Simulation summary

1. NbNiSi (space group F-43m), (110) surface, 5.9 Å film: PBE density of states within about 0.2 eV of the Fermi level 0.558 states/eV per atom
2. PbGe7 (space group #25), neutral lithium interstitial (Li_i), 32-atom host supercell: r2SCAN largest shift of a host atom 0.095 Å
3. Ge3Si12P (space group P1), far pair: PBEsol (remark: doubtful) interaction energy of the pair (negative for attraction) -0.006 eV
4. HfTaN2 (space group P-6m2), (11-20) surface, 7.5 Å film: r2SCAN density of states within about 0.2 eV of the Fermi level 0.471 states/eV per atom
5. HfZr2Sn3N8 (space group #12): PBEsol mean distance from Hf to its 6 nearest neighbours 2.177 Å, mean distance from Zr to its 6 nearest neighbours 2.195 Å
6. Mg3SSe2 (space group P3m1), (11-20) surface, 4.1 Å film: r2SCAN theoretical smallest direct gap 3.417 eV
7. Al2BP3 (space group I-4m2), (100) surface, 3.6 Å film: PBE+D3 (remark: doubtful: it includes the strain energy of another functional's geometry) surface energy 0.87 J/m²
8. (010) MgZn2S3 surface (space group #8), 17.2 Å thick film: optB88-vdW surface energy 0.74 J/m²
9. Ge2SiC (space group #115), neutral carbon-on-silicon antisite (C_Si), 32-site supercell, all Δμ = 0 relative to the elemental phases: r2SCAN formation energy 0.47 eV
10. (010) CoCuGaAs surface (space group #31), 5.8 Å thick film: PBE work function 4.44 eV
11. (11-20) Co2AsI surface (space group #187), 7.2 Å thick film: r2SCAN work function 4.53 eV
12. ordered GaSb0.8As0.2 (space group #82): PET-OMat-S+D3(BJ) (machine-learned potential) elastic Debye temperature 260.4 K
13. (11-20) ordered Mg0.5Zn0.5O surface (space group #156), 8.2 Å thick film: PBE electron affinity 3.67 eV
14. (110) FePtGa2 surface (space group #123), 4.2 Å thick film: PBEsol (remark: doubtful) surface energy 1.52 J/m²
15. LaEuVPO8 (space group #119): PBEsol density of states within about 0.4 eV of the Fermi level 0.734 states/eV per atom, spin polarisation near the Fermi level 90.49 %, largest spin moment on one atom 6.026 μB, energy of mixing from LaEuV2O8 and LaEuP2O8 in the I-4m2 structure 11.71 meV/atom
16. NbMoSe4 (space group Cm), sheet, 1 layer: r²SCAN+D3(BJ) density of states within about 0.2 eV of the Fermi level 0.543 states/eV per atom
17. Pd4Au3Ag2In3 (space group Imm2), (010) surface, 12.6 Å film: PBE (remark: doubtful) density of states within about 0.2 eV of the Fermi level 0.441 states/eV per atom
18. ordered Cd0.4Zn0.6S0.8Se0.2 (space group #160), neutral selenium self-interstitial (Se_i), 40-site supercell, all Δμ = 0 relative to the elemental phases: PBE formation energy 1.88 eV
19. ordered In0.2Ga0.4Al0.4As (space group #160): PBEsol formation energy -0.32 eV per atom
20. CsCl-type CoSi (space group Pm-3m), (110) surface, 7.8 Å film: PBEsol mean distance to the nearest neighbour 2.321 Å, distance between the film's outermost nuclei 6.008 Å, shortest distance between two atoms 2.266 Å
21. NiS (space group P42/mmc), (101) surface, 11.4 Å film: PET-OMat-S (machine-learned potential) surface energy 0.69 J/m²
22. wurtzite SiC, substitutional phosphorus on the silicon site (P_Si), (0001)-oriented, in-plane biaxial strain of -0.75%, 1 of 18 sites doped: PBEsol lattice constant a 3.052 Å, lattice constant c 5.040 Å, mean distance from the doped site to its 4 nearest neighbours 1.816 Å, change in volume per atom -0.309 %
23. ordered LiTa0.5Nb0.5O3 (space group #146), neutral vacant lithium site (Va_Li) (site 2 of 2), 40-atom host supercell: PW91 net spin moment of the cell 1 μB, largest spin moment on one atom 0.127 μB
24. Bi2InSbTeSe5 (space group Cm): PBE+D3(BJ) mean distance from Te to its 3 nearest neighbours 2.965 Å, mean distance from Se to its 3 nearest neighbours 2.865 Å